{"compound": "Rb2Mn3Se4", "space_group": "Ibam, #72", "method": "r²SCAN", "remark": "not the ground state", "lattice constant a [Å]": 6.212, "lattice constant b [Å]": 11.86, "lattice constant c [Å]": 14.27}
{"compound": "Ti3VSi2Ge2", "space_group": "Pmmm, #47", "system": "neutral Ti vacancy (site 3 of 3), relative to the pure elements, supercell of 32 atoms", "method": "vdW-DF2", "remark": "doubtful: it includes the strain energy of another functional's geometry", "defect formation energy [eV]": 1.04}
{"compound": "ZrSi2", "space_group": "C2/c", "system": "Co substituting for Si (next to 2 Si and 6 Zr), 1 in 20", "method": "MACE-MPA-0 (machine-learned potential)", "substitution energy [eV]": 0.80}
{"compound": "V9Se8", "space_group": "P1", "system": "Bi substituting for Se (site 2 of 8), 1 in 16", "method": "r²SCAN", "lattice constant a [Å]": 6.741, "lattice constant b [Å]": 6.793, "lattice constant c [Å]": 6.848, "mean distance from the doped site to its 6 nearest neighbours [Å]": 2.767, "change in volume per atom [%]": 2.032}
{"compound": "Ti2SnN", "space_group": "P63/mmc", "system": "(11-20) surface, 6.3 Å film", "method": "r²SCAN", "density of states within about 0.2 eV of the Fermi level [states/eV per atom]": 0.468}
{"compound": "Ti4AuZn", "space_group": "P4/mmm", "system": "(110) surface, 8.5 Å film", "method": "HSE06", "theoretical band gap [eV]": 0.00}
{"compound": "PdNi", "space_group": "P3m1, #156", "system": "(11-20) slab, 7.9 Å thick film", "method": "PBEsol", "theoretical band gap [eV]": 0.00}
{"compound": "TaRh2Zn", "space_group": "I4/mmm", "system": "Cu substituting for Zn, 1 in 8", "method": "r²SCAN", "density of states within about 0.4 eV of the Fermi level [states/eV per atom]": 0.302}
{"compound": "Sn2Ge6SeS3Te4", "space_group": "Pm", "method": "PBEsol", "mean distance from Se to its 6 nearest neighbours [Å]": 2.881, "mean distance from S to its 6 nearest neighbours [Å]": 2.781}
{"compound": "Sn5Ge6Si5", "space_group": "P3m1, #156", "method": "LDA", "density of states within about 0.4 eV of the Fermi level [states/eV per atom]": 0.128}
{"compound": "C11b Ti2Pd", "method": "HISS", "density of states within about 0.4 eV of the Fermi level [states/eV per atom]": 0.481}
{"compound": "La4RhO7", "space_group": "C2/m, #12", "system": "neutral O vacancy (site 3 of 4), periodic cell with 36 atoms", "method": "HISS", "density of states within about 0.4 eV of the Fermi level [states/eV per atom]": 0.071}
{"compound": "CsKNa2Te2", "space_group": "P-3m1, #164", "system": "(10-10) slab, 18.5 Å thick film", "method": "SCAN", "ionization potential [eV]": 4.17}
{"compound": "AuGaS2", "space_group": "Cc, #9", "system": "(010) slab, 8.4 Å thick film", "method": "PBEsol", "electron affinity [eV]": 4.22}
{"compound": "2H-Ge", "system": "substitutional Cl atom, site fraction 1/36", "method": "PET-MAD-S 1.6 (machine-learned potential)", "substitution energy [eV]": 1.75}
{"compound": "HfZrV4", "space_group": "F-43m, #216", "system": "W-on-Hf substitution, site fraction 1/4", "method": "r²SCAN", "density of states within about 0.4 eV of the Fermi level [states/eV per atom]": 1.754}
{"compound": "YCu2O4", "space_group": "I41/a", "method": "PBEsol", "energy of formation [eV per atom]": -1.77}
{"compound": "Hf3S4Se2", "system": "Y substituting for Hf in a sheet, 1 in 12", "method": "r²SCAN", "remark": "doubtful", "work function [eV]": 6.65}
{"compound": "Y2Se3", "space_group": "R-3c", "system": "(10-11) surface, 8.8 Å film", "method": "HSE06", "ionization potential [eV]": 7.01}
{"compound": "ZrV4Ru5", "space_group": "P4/mmm", "system": "neutral Zr vacancy, 40-atom cell", "method": "r²SCAN", "mean outward shift of the defect site's first shell of neighbours [Å]": -0.031, "largest shift of a host atom [Å]": 0.073}
{"compound": "HfNi3Zn2", "space_group": "P-3m1, #164", "system": "Cd-on-Zn substitution (next to 3 Hf, 8 Ni and 3 Zn), site fraction 1/12", "method": "AM05", "remark": "doubtful: it includes the strain energy of another functional's geometry", "substitution energy [eV]": 0.72}
{"compound": "α-cristobalite GeO2", "space_group": "P41212", "system": "neutral H interstitial, 24-atom cell, O-rich", "method": "LDA", "remark": "doubtful: it includes the strain energy of another functional's geometry", "defect formation energy [eV]": 1.08}
{"compound": "Y4Co4Ga", "space_group": "C2/m, #12", "system": "(010) slab, 6.0 Å thick film", "method": "PBEsol", "surface energy [J/m²]": 1.62}
{"compound": "YAgS2", "space_group": "P3m1, #156", "method": "PBEsol", "remark": "without LO-TO splitting", "top optical phonon [cm⁻¹]": 321}
{"compound": "MgCd3HgSeTe4", "space_group": "P1, #1", "method": "TASK", "mean electron mass [electron masses]": 0.16}
{"compound": "ZnTiO3", "space_group": "P-1", "system": "neutral Zn vacancy, 30-atom cell", "method": "HSE06", "theoretical widest gap near the Fermi level [eV]": 2.353, "theoretical gap between filled and empty levels [eV]": 2.259, "net spin moment of the cell [μB]": 2, "largest spin moment on one atom [μB]": 0.806, "observed": "undoped ZnTiO3 (R-3): band gap = 3.1 eV"}
{"compound": "La3CuO6", "space_group": "P2/m, #10", "method": "MACE-MPA-0+D3(BJ) (machine-learned potential)", "energy of formation [eV per atom]": -2.96}
{"compound": "Au4ZnGe", "space_group": "Fddd", "system": "(010) surface, 8.9 Å film", "method": "HSEsol", "remark": "doubtful: it includes the strain energy of another functional's geometry", "surface energy [J/m²]": 1.02}
{"compound": "Co8Fe5RuNi2", "space_group": "Fmm2, #42", "method": "HSE06", "density of states within about 0.4 eV of the Fermi level [states/eV per atom]": 0.334, "spin polarisation near the Fermi level [%]": -37.78, "largest spin moment on one atom [μB]": 3.214}
{"compound": "NbRuCu", "space_group": "I4mm", "system": "(110) surface, 9.1 Å film", "method": "r²SCAN", "mean distance to the nearest neighbour [Å]": 2.558, "distance between the film's outermost nuclei [Å]": 7.014, "shortest distance between two atoms [Å]": 2.479}
{"compound": "Rb4IrO4", "space_group": "C2/m, #12", "system": "neutral O self-interstitial, relative to the pure elements, supercell of 36 atoms", "method": "LDA", "remark": "doubtful: it includes the strain energy of another functional's geometry", "defect formation energy [eV]": -1.25}
{"compound": "Sr3CaAl8", "space_group": "Cm", "system": "neutral Sr vacancy (next to 12 Al, 3 Ca and 1 Sr), 36-atom cell, from the pure elements", "method": "HSE06", "remark": "doubtful: it includes the strain energy of another functional's geometry", "defect formation energy [eV]": 1.91}